When Li2GeSe2Te (space group Imm2) (+3% biaxial strain in the (001) plane) is calculated with HSE06, the theoretical energy gap is 1.69 eV.

We ran r2SCAN-L on orthorhombic Mo₃Rh₅ (space group Amm2, orthorhombic) and found that its theoretical energy gap is 0.00 eV.

We ran HSE06 on rhombohedral Mg₃Ga₂O₆ (space group R3m, rhombohedral) (-2.4% (0001) biaxial strain) and found that its theoretical energy gap is 4.61 eV.

When orthorhombic TaMo₅ (space group Cmmm, orthorhombic) (+1% (001) biaxial strain) is calculated with HSE06, the theoretical energy gap is 0.00 eV.

We ran HISS on monoclinic ordered KTe₀.₅Se₁.₅ (space group Cc, monoclinic) (fixed K₂TeS₃ cell) and found that its theoretical energy gap is 2.75 eV.

We ran PBEsol on tetragonal NaLiSe (space group P4/nmm, tetragonal) and found that its theoretical energy gap is 2.40 eV.

When RbN3 (space group I4/mcm) (on the lattice of CsN3) is calculated with HISS+SOC, the theoretical energy gap is 5.73 eV.

We ran M06-SX on monoclinic ordered In₀.₅Al₀.₅Cl₃ (space group C2, monoclinic) (+0.5% (001) biaxial strain) and found that its theoretical energy gap is 5.67 eV.

When rhombohedral LiGePSe (space group R3m, rhombohedral) is calculated with HSE06, the theoretical energy gap is 0.84 eV.

As measured, unstrained SiO2 (amorphous, fused silica) has a band gap of 9.0 eV (298 K). We ran LDA on alpha-cristobalite SiO₂ (+0.5% (001) biaxial strain) and found that its theoretical energy gap is 5.41 eV.

We ran HISS on orthorhombic Hf₂VCN₂ (space group Imm2, orthorhombic) (fixed Hf₂TiCN₂ cell) and found that its theoretical energy gap is 0.00 eV.

We ran HSE06 on tetragonal PtZn (space group P4/nmm, tetragonal) and found that its theoretical energy gap is 0.00 eV.

We ran HSE06 on tetragonal NiPdSi₄ (space group P4/mmm, tetragonal) and found that its theoretical energy gap is 0.00 eV.

We ran SCAN+rVV10 on rhombohedral Sr₂PtCu (space group R3m, rhombohedral) and found that its theoretical energy gap is 0.00 eV.

In the lab, Mg0.5Zn0.5O (alloy) shows a band gap of 4.5 eV (film). When tetragonal ordered Mg₀.₅Zn₀.₅O (space group P-4m2, tetragonal) (uniaxial strain ε = -2% along [001]) is calculated with B3LYP, the theoretical energy gap is 4.13 eV.

When tetragonal ordered NaMgAs₀.₅Sb₀.₅ (space group P4mm, tetragonal) is calculated with B1WC, the theoretical energy gap is 1.55 eV.

When monoclinic Mg₂PbSnS₄ (space group P2/m, monoclinic) is calculated with M08-HX, the theoretical energy gap is 2.88 eV.

We ran r2SCAN on rhombohedral KN₃ (space group R-3m, rhombohedral) and found that its theoretical energy gap is 4.71 eV.

When cubic IrRhCdAl (space group F-43m, cubic) is calculated with HSE06, the theoretical energy gap is 0.00 eV.

When trigonal Hf₂WC₃ (space group P-3m1, trigonal) is calculated with r2SCAN, the theoretical energy gap is 0.00 eV.

We ran HSE06 on tetragonal LaGa₃Al (space group I4mm, tetragonal) and found that its theoretical energy gap is 0.00 eV.

When tetragonal VNO (space group I4₁md, tetragonal) is calculated with r2SCAN+rVV10, the theoretical energy gap is 0.57 eV.

We ran HSE06 on YIn2BiSeS3 (space group Pm) (remark: doubtful: the cells may differ in a second way, such as a distortion that only some of them made, so their differences needn't come from the stated change) and found that its theoretical energy gap is 1.29 eV.

We ran LDA on tetragonal Ca₂AuAg (space group P4/mmm, tetragonal) and found that its theoretical energy gap is 0.00 eV.

In experiments on ZnTe (F-43m) at ambient pressure, the band gap is 2.26 eV (bulk). When hexagonal ZnTe (space group P6₃mc, hexagonal) (at p = 1 GPa) is calculated with evGW0@r2SCAN, the theoretical energy gap is 2.65 eV.

When trigonal BaSWO₆ (space group P3, trigonal) is calculated with DD-r2SCANH, the theoretical energy gap is 6.06 eV.

We ran HSE06 on Ba2TlTaO6 (space group Fm-3m) (on the lattice of Ra2TlTaO6) and found that its theoretical energy gap is 3.77 eV.

In experiments on unstrained TiN (rock-salt (B1), Fm-3m), the band gap is 0 eV (a metal, no gap). We ran WC on rocksalt TiN (-1.2% (111) biaxial strain) and found that its theoretical energy gap is 0.00 eV.

When Ga4CO4 (space group I-4) is calculated with LDA, the theoretical energy gap is 2.07 eV.

We ran HSE03 on orthorhombic TaZr₃CN₃ (space group Pmm2, orthorhombic) and found that its theoretical energy gap is 0.00 eV.

We ran r2SCAN on orthorhombic ordered Ba₁.₅Sr₀.₅Zn₀.₅Cd₀.₅ (space group Amm2, orthorhombic) and found that its theoretical energy gap is 0.00 eV.

When Li2CdGeS3Se (space group Cm) is calculated with HSE06, the theoretical energy gap is 3.01 eV.